Ba2Au3Sn4Bi (P-4m2, tetragonal) was studied in DFT (r2SCAN), where its PDOS(EF) of barium 5d orbitals per eV per atom of Ba equals 0.31, its PDOS(EF) of gold 5d orbitals per eV per atom of Au equals 0.084, its PDOS(EF) of tin 5s orbitals per eV per atom of Sn equals 0.042, its PDOS(EF) of tin 5p orbitals per eV per atom of Sn equals 0.43, its PDOS(EF) of bismuth 6s orbitals per eV per atom of Bi equals 0.085 and its PDOS(EF) of bismuth 6p orbitals per eV per atom of Bi equals 0.22.